[HSE06 ΔSCF on r2SCAN+rVV10 geometries] α-cristobalite SiO2(101) with 4.9 single silanols per nm², O atom (in C9H17HfN2O3; bonded to 2 O) of the adsorbed product of the step O-Hf(C5H5)(NMe2)2* + O3 → O-Hf(NMe2)2(C5H5O3)* (earlier: HfCp(NMe2)3 binds at O-H and loses NMe2 as HNMe2), coverage 0.61 per nm² (remark: not checked against measurements; the product may have lower forms; less sure, as electrons probably drifted into a level that the hole pulls down): core-level O 1s binding-energy shift (relative to O bonded to 2 O in gaseous O3) = -7.29 eV
[PBE0-D3(BJ)//ωB97X-D3(BJ)] reaction InClBr2(g) + e⁻ → InBr2⁺(g) + Cl⁻(g) + e⁻ (remark: not checked against measurements): 0 K thermochemical threshold energy = 7.88 eV
[HSE] isolated Ti adatom on a freestanding 2H-phase WS2 monolayer biaxially stretched by 4% (remark: such values missed their lab check): (+1/0) donor level above the valence band = 0.67 eV, (+1/0) donor level below the conduction band = 0.71 eV, ε(+1/0) vs. vacuum = -5.21 eV
[ωB97M-V//ωB97X-D3(BJ)] gas-phase dissociative ionization e⁻ + Hf(MeCp)2Me → Hf(MeCp)2⁺ + CH3 + 2 e⁻ (remark: not checked against measurements): 0 K thermochemical threshold energy = 8.42 eV
[BEEF-vdW on rescaled rev-vdW-DF2 geometries] P substituting for one Ti atom 1.3 Å beneath the Si-terminated (021) surface of C49-TiSi2, axes a < c < b, P relaxes off the site (remark: the same calculation in rev-vdW-DF2 missed its lab check on pure metals; the real surface would probably be partly covered by its own adatoms; metastable, as the impurity lies lower away from the site; reference state: metastable, as a structure with a displaced host atom lies over 1 eV lower): segregation energy ΔE_seg referenced to a like site 4.5 Å beneath the surface (negative values favour this site) = -2.10 eV
[r²SCAN] amorphous InGaZnO_x (In/Ga/Zn molar ratio 2/1/3), O atom (bonded to 2 In and 2 Zn; 3.70 Å from the defect) at interstitial H (charge +1; as a hydroxyl; nearest metals Zn at 2.3 Å, Zn at 2.3 Å, Zn at 2.7 Å, Zn at 2.7 Å and Ga at 2.8 Å) (remark: such values missed their lab check; a learned potential made the glass): C_Q (e²qQ/h) of ¹⁷O = 1.84 MHz, asymmetry parameter η of the electric field gradient tensor = 0.63
[RPBE ΔSCF on r2SCAN+rVV10 geometries] clean Mo(110) surface, surface Mo atom (bonded to 10 Mo, and to O of the adsorbate; 0.1 Å above the adsorbate-free surface's top heavy atom; one of 2 alike) beside intact adsorbed CoCp(CO)2, areal coverage of 0.89 per square nanometer (remark: its lab check passed, but had no case like this): Mo 3d5/2 core-level binding energy relative to E_F (calibrated against one experimental peak) = 227.84 eV, E_B(Mo 3d5/2) − E_B(substrate Mo 3d5/2) = -0.06 eV
[RPBE] ruthenium aluminide in Pm-3m, under uniaxial tension along [221], all other stress components relaxed: true tensile stress at 1% strain = 2.74 GPa, true tensile stress at 2.5% strain = 6.48 GPa, true tensile stress at 5% strain = 11.8 GPa, true tensile stress at 7.5% strain = 15.9 GPa, true tensile stress at 10% strain = 18.9 GPa, true tensile stress at 12.5% strain = 21.1 GPa
[rev-vdW-DF2] NHNH on the (211) surface of iridium (remark: this method missed its lab check on binding energies): Gibbs free energy change on adsorption (harmonic) at 200 °C and 10 Pa = -1.73 eV, Gibbs free energy change on adsorption (harmonic) at 300 °C and 10 Pa = -1.47 eV, Gibbs free energy change on adsorption (harmonic) at 400 °C and 10 Pa = -1.22 eV
[PW6B95-D3(BJ)//ωB97X-D3(BJ)] gas-phase ligand exchange Si(CH3)3(N(CH3)2) + BH3 → SiH(CH3)3 + BH2N(CH3)2 (remark: not checked against measurements): 298 K reaction enthalpy = -118.3 kJ mol⁻¹
[ωB97M-V/SMD//B3LYP-D4 with no outer waters] [Ni(C2H7NO)2(H2O)2]2+ in water, octahedral, triplet, ligand bound by 2 alcohol OH and 2 amine N, protonated at coordinated alcohol O ×2; ligand, in any protonation state: ethanolamine: WBI(Ni–N_amine) = 0.24, lowest Wiberg bond order from Ni to the ligand's alcohol OH = 0.14, highest Wiberg bond order from Ni to the ligand's alcohol OH = 0.15, Wiberg bond index for Ni–O(aqua) = 0.15
[r2SCAN+rVV10] Si(111), with one H on each top Si atom, after adsorbing 1.7 HF per nm², reaction HF(g) → HF(surface, split or whole), 1.15 nm² cell (remark: this method missed its lab check on metals; a rebuilt layer, which a real surface needn't reach): mean energy change of the reaction on going from zero to this coverage = -0.91 eV, mean energy of reaction for raising the coverage from 0.9 per nm² to this value = -1.34 eV